Calculations on a Zn atom (bonded to 3 O; to 4 O without the defect; 2.68 Å from the defect) at interstitial H (charge -1; as a hydroxyl; nearest metals Ga at 2.4 Å, Zn at 2.7 Å, In at 2.7 Å, Ga at 2.9 Å and Ga at 3.0 Å) in amorphous form of InGaZnO4 with r2SCAN meta-GGA (remark: not checked against measurements; a learned potential made the glass; metals trap two of the electrons, and in HSE06 such forms are almost never as stable as charge +1; includes a lasting rearrangement of the glass; without the cell's charged background, about 0.2 eV higher per unit of positive charge; with the core hole its sign may differ) yield a Zn 1s binding energy shift without final-state effects, relative to the Zn average in the defect-free film of 1.13 eV and an initial-state Zn 1s core-level binding energy shift relative to the same atom in the defect-free structure of 0.39 eV.

Calculations on the Si vacancy on Si-terminated fluorite NiSi2(111) (ideal cut, lowest-energy termination) with r2SCAN + transition-state theory with r2SCAN vibrations (remark: this method missed its lab check on pure metals' adatoms; this ideal face wouldn't be stable in equilibrium) yield a log₁₀(Dd / cm² s⁻¹) at 300 °C of -11.7.

Calculations on LaIrSi in P213, cubic (r2SCAN structure) with GGA-PBEsol yield a resistivity–mean free path product, constant-λ approximation of 33.7 ×10⁻¹⁶ Ω m².

Calculations on HF-mediated Si–Ge bond scission in the SiGe model cluster Si(OH)3-GeH3 in water (3 further explicit waters, etchant at 1 mol/L, associative path) with ωB97M-V/SMD//B3LYP-D4 (remark: this method missed its lab check; ωB97M-V's barriers for Ge and SiGe are far above those from measured etch rates) yield a largest free energy barrier at 25 °C measured from the reactants or any preceding minimum of 53.5 kJ mol⁻¹, a base-10 logarithm of the per-bond Eyring rate in s⁻¹ at 25 °C and an etchant concentration of 1 mol L⁻¹ of 3.4 and a log10 of the bimolecular Eyring rate constant per bond (L mol⁻¹ s⁻¹, 25 °C, dilute limit) of 3.4.

Calculations on the dipolar dissociation (DD) channel e⁻ + HfOF → O⁻ + [HfF]⁺ + e⁻ (gas phase) with PBE0-D3(BJ)//ωB97X-D3(BJ) (remark: not checked against measurements) yield a thermochemical threshold at 0 K of 13.05 eV.

Calculations on the point defect As_B in zinc-blende BP in F-43m, cubic (neutral, 1e20 defects/cm³) with HSE06 (partly with r2SCAN force constants) + T-matrix and Boltzmann transport (remark: the same calculation in r2SCAN missed its lab check; rough, as its electronic state depends on the k-points; the force constants are rough) yield a lattice thermal conductivity κL at 300 K in the mass-only approximation for defect scattering of 183 W/(m K) and a κL (300 K, defect IFC perturbation only) of 186 W/(m K).

With transition-state theory on optB88-vdW//r2SCAN+rVV10, we obtain for the reaction HfCp(NMe2)3 → Hf(C5H5)(NMe2)2* + NMe2* (HfCp(NMe2)3 = (cyclopentadienyl)tris(dimethylamido)hafnium) at a full inhibitor layer of HCOOH (bound by HCOOH → CHO2* + ½ H2; 6.7 per nm²), less one molecule per cell, on pristine Cu(111) (1.48 nm² cell, gas at 10 Pa) (remark: not checked against measurements; the inhibitors move aside, over an unknown barrier; the product can fall back, so it assumes a further step that takes 1 s; with estimated vibrations) a common logarithm of the net per-site reaction rate in s⁻¹ at 150 °C, competition from other reactions ignored of 3.4, a common logarithm of the net per-site reaction rate in s⁻¹ at 250 °C, competition from other reactions ignored of -0.4 and a common logarithm of the net per-site reaction rate in s⁻¹ at 350 °C, competition from other reactions ignored of -3.1.

Calculations on substitutional Ni at the Si site 0.4 Å below the Sc-terminated ScSi(010) surface (axes c < a < b) with rev-vdW-DF2 (remark: this method missed its lab check on pure metals; reference state: run without spin, though it may be magnetic) yield a ΔE_seg (this site minus the equivalent site at 5.4 Å depth) of -0.21 eV.